{"formula": "NaBiHf₂O₆", "sg": "#146", "xc": "WC", "remark": "doubtful: it includes the strain energy of another functional's geometry", "formation enthalpy [eV/atom]": -2.79}
{"formula": "In₂BC₂", "sg": "#139", "xc": "GGA-PBEsol", "C33 [GPa]": 359.1, "C44 [GPa]": 31.12, "Poisson's ratio (Voigt–Reuss–Hill average)": 0.294, "polycrystalline longitudinal elastic wave velocity vl [km s⁻¹]": 5.289, "polycrystalline shear wave velocity [km s⁻¹]": 2.858, "θD^el [K]": 400.8}
{"formula": "CdHg2Zn2Se5", "sg": "I-4m2", "xc": "HSE", "calculated band gap [eV]": 0.95}
{"formula": "stannite-type silver zinc tin sulfide", "case": "(110)-plane biaxial strain: +1%, cell clamped out of plane", "xc": "GLLB-SC", "calculated direct band gap [eV]": 1.258}
{"formula": "Rb₂CaZnF₆", "sg": "#225", "xc": "GGA-PBEsol", "G_VRH [GPa]": 30.32, "modulus of elasticity (Hill average) [GPa]": 78.64, "C11 [GPa]": 115.2, "C12 [GPa]": 39.20, "C44 [GPa]": 26.05}
{"formula": "YSc₂In₃", "sg": "#123", "xc": "HSE", "remark": "doubtful: it includes the strain energy of another functional's geometry", "formation enthalpy [eV/atom]": -0.51}
{"formula": "Ba2O8I3Br", "sg": "C2", "xc": "GGA-PBEsol", "remark": "doubtful", "relative permittivity εr (electronic contribution, averaged over directions)": 4.481, "mean long-wavelength refractive index": 2.117}
{"formula": "WNbS₂Se₂", "sg": "#187", "xc": "LDA", "N(E) within ~0.2 eV of EF [states/eV per atom]": 0.464}
{"formula": "KNO2", "sg": "Imm2", "xc": "revPBE0", "calculated direct band gap [eV]": 5.494}
{"formula": "FeNi₂Cu", "sg": "#123", "xc": "GGA-PBEsol", "N(E) within ~0.2 eV of EF [states/eV per atom]": 0.787, "mean magnitude of the group velocity on the Fermi surface [10⁵ m/s]": 3.672, "spin polarisation near the Fermi level [%]": -41.24, "G_VRH [GPa]": 86.90, "modulus of elasticity (Hill average) [GPa]": 227.6, "C11 [GPa]": 332.0}
{"formula": "SrZn2F6", "sg": "P-31m", "case": "+1% uniaxial strain along [1-100]", "xc": "r²SCAN", "calculated band gap [eV]": 5.36}
{"formula": "α-oxygen", "case": "under 3 GPa pressure", "xc": "LDA", "largest single-site spin moment (m_max) [μ_B]": 1.000}